{"compound": "amorphous form of InGaZnO4", "system": "O atom (neighbours Ga at 1.83 Å (which has 4 O), Zn at 1.91 Å (3 O), In at 2.03 Å (3 O); 2.98 Å from the defect) at an O vacancy holding one H (charge 0; as H on metal; the missing O was bonded to 3 In and 1 Zn; nearest metals In at 2.1 Å, Zn at 2.3 Å, In at 2.5 Å, In at 2.8 Å and Ga at 3.0 Å)", "method": "LAK on r2SCAN geometries", "remark": "not checked against measurements; a learned potential made the glass; this form is never the stable one in HSE06", "isotropic component of the ¹⁷O hyperfine tensor [MHz]": -37.8, "principal ¹⁷O HFCC (smallest in magnitude) [MHz]": -25.9, "¹⁷O hyperfine tensor eigenvalue of second-largest magnitude [MHz]": -26.4, "largest-magnitude principal component of the oxygen-17 hyperfine interaction [MHz]": -61.0}